## amorphous organosilicate dielectric (SiCOH) containing one -CH3 group per silicon atom (simulated as Si₂₂C₂₂O₃₃H₆₆), reaction Si-O + H2O → Si-OH + H-O of one molecule with one Si-O bond, at the product geometry following scission of a representative 1.63 Å bond in a 148° Si–O–Si linkage, attacked Si originally attached to 3 O and 1 C, leaving-group O to 2 Si
r2SCAN+rVV10 results
remark: the glass is a bond-switching model
net charge on the attacked Si by Bader partitioning: 3.15 e
Bader charge on the leaving O atom: -1.45 e
AIM charge on the oxygen atom from the reactant molecule: -1.48 e
atoms-in-molecules (AIM) net charge of the transferred hydrogen: 0.65 e